formula, case, functional, mean length of the bonds involved in the stretch [Å], bond-projected interatomic force constant in Cartesian coordinates [eV/Å²]
α-cristobalite SiO₂(101) slab bearing 4.9 single silanols (≡Si-OH) per square nanometer of surface, "band of the Si-O stretch of OH bonded to Si (mixed with the bend of OH bonded to Si; motion of the slab's own bonds; the lower in wavenumber of 2 such; 2 modes per cell) at the reacting site before the step O-MoOCl3* + H2O → O-MoOCl2(OH)* + HCl (earlier: MoOCl4 binds at O-H and loses Cl as HCl), 1.6 nm² cell", r²SCAN+rVV10, 1.632, 25.7